{"compound": "hafnium zirconium oxide (HfZr3O8)", "space_group": "P-4m2, tetragonal", "system": "(001) plane strained biaxially by -1.6%", "method": "PBEsol+SOC", "electron effective mass [electron masses]": 0.85}
{"compound": "Ruddlesden-Popper Sr2SnO4", "space_group": "I4/mmm, tetragonal", "system": "(001) plane strained biaxially by +2%", "method": "r²SCAN", "hole mass (harmonic mean over directions) [m_e]": 1.408, "energy relative to the unstrained cell [meV/atom]": 7.721, "mean in-plane stress, positive in tension [GPa]": 4.210}
{"compound": "barium iron niobium oxide (Ba2FeNbO6)", "space_group": "P4/mmm, tetragonal", "method": "GGA-PBEsol", "magnetic moment [μB per atom]": 0.39}
{"compound": "tantalum niobium nitride (TaNb3N4)", "space_group": "P3m1, trigonal", "method": "MACE-MPA-0 (machine-learned potential)", "elastic constant C44 [GPa]": 40.50, "Poisson's ratio (Hill average)": 0.411, "longitudinal speed of sound in a polycrystal [km/s]": 5.779, "transverse speed of sound in a polycrystal [km/s]": 2.244, "elastic Debye temperature [K]": 323.2}
{"compound": "tungsten molybdenum carbide (WMoC)", "space_group": "I-4m2, tetragonal", "method": "GGA-PBE", "remark": "doubtful: it includes the strain energy of another functional's geometry", "formation energy [eV per atom]": -0.08}
{"compound": "titanium ruthenium nickel silicide (TiRuNi2Si8)", "space_group": "P2/m, monoclinic", "method": "GGA-PBEsol", "formation energy [eV per atom]": -0.36}
{"compound": "zinc-blende CdTe", "space_group": "F-43m, cubic", "system": "(001) plane strained biaxially by +2.4%", "method": "GW (G0W0 from LDA)", "calculated band gap [eV]": 0.98, "experimental value": "unstrained CdTe (sphalerite, F-43m): band gap 1.5 eV (at Γ)"}
{"compound": "platinum nickel silicide (PtNi5Si3)", "space_group": "Amm2, orthorhombic", "system": "(001) plane strained biaxially by +1.2%", "method": "GGA-PBE", "density of states within about 0.2 eV of the Fermi level [states/eV per atom]": 0.268}
{"compound": "Cu3TeS3Cl", "space_group": "R3m", "system": "+0.8% biaxial strain in the (0001) plane", "method": "GGA-PBE", "strain normal to the (0001) plane [%]": -0.552}
{"compound": "beta-Si3N4", "space_group": "P63/m, hexagonal", "system": "uniaxial [0001] strain of -1.5%", "method": "GGA-PBEsol", "mean transverse strain [%]": 0.288}
{"compound": "MnNi intermetallic", "space_group": "Amm2, orthorhombic", "system": "uniaxial [010] strain of +2%", "method": "r²SCAN", "largest spin moment on one atom [μB]": 3.295}
{"compound": "Zn3S2Se", "space_group": "P3m1, trigonal", "method": "GGA-PBEsol", "lattice constant a [Å]": 3.848, "lattice constant c [Å]": 18.97, "density [g/cm³]": 4.630, "mean distance to the nearest neighbour [Å]": 2.340}
{"compound": "FeTeS", "space_group": "Pmn21, orthorhombic", "method": "GGA-PBEsol", "volume [Å³ per atom]": 16.6}
{"compound": "ZrHf2SiO8", "space_group": "P2, monoclinic", "method": "GGA-PBE", "mean distance from the Zr site to its 6 nearest neighbours [Å]": 2.097}
{"compound": "cobalt platinum nickel silicide (Co2PtNiSi4)", "space_group": "Pm, monoclinic", "method": "GFN1-xTB (tight binding)", "remark": "doubtful: it relaxed to a cell whose proportions differ from the given one's by over 8%", "bulk modulus [GPa]": 146}
{"compound": "zinc bismuth bromide (Zn2BiBr)", "space_group": "R-3m, rhombohedral", "method": "PBE+D3(BJ)", "density of states within about 0.2 eV of the Fermi level [states/eV per atom]": 0.305, "mean Fermi velocity [10⁵ m/s]": 8.003}